DFT results

According to TASK, rubidium manganese bismuth chloride (RbMnBiCl6) (#149) (lattice fixed to that of CsMnBiCl6) has a net magnetic moment μ of 0.6 Bohr magnetons per atom.